We ran PBEsol on HSE06 geometries on a Ga–vacancy defect pair (GaAl–VAl) in theta-Al2O3 (charge -2, spin 1/2, on the Al site with 4 O at a mean 1.77 Å and the Al site with 4 O at a mean 1.77 Å, about C1 symmetry, nucleus: Al with 6 O at 1.85 to 2.02 Å, 1.9 Å from the atom with the most spin) (remark: the isotropic part lacks core polarization) and found that its isotropic ²⁷Al HFCC is -22.1 MHz and its ²⁷Al anisotropic hyperfine constant b (A∥ = a + 2b) is 0.94 MHz.
We ran HSE06 on Hf on Al's site next to Sc on Al's site in wurtzite AlN (P63mc) (charge 0, spin 1/2, about C1 symmetry, nucleus: Al with 4 N at 1.88 to 1.89 Å, 5.4 Å from the atom with the most spin) (remark: the isotropic part lacks core polarization) and found that its isotropic ²⁷Al HFCC is 19.3 MHz and its ²⁷Al anisotropic hyperfine constant b (A∥ = a + 2b) is 0.85 MHz.